Simulation summary

wurtzite InSb in P6₃mc, +0.8% uniaxial deformation along [11̄00] by PBE → min. optical phonon freq. at Γ (imag. as negative) 25.35 cm^-1